{"formula": "MgAl2O4 (magnesium aluminum oxide)", "sg": "Fd-3m, cubic", "case": "spinel lattice, [-1-12] shear in the (111) plane, with all other stresses relaxed", "xc": "r²SCAN", "remark": "not checked against measurements; in r2SCAN an instability sets in before the peak", "engineering shear strain at the peak stress [%]": 28}
{"formula": "GeTe", "sg": "R3m", "case": "polar rhombohedral structure, in shear on (10-11) along [-12-10], other stresses relaxed", "xc": "RPBE", "remark": "not checked against measurements; the functionals may not fail in the same way", "engineering shear strain at the peak stress [%]": 7.0}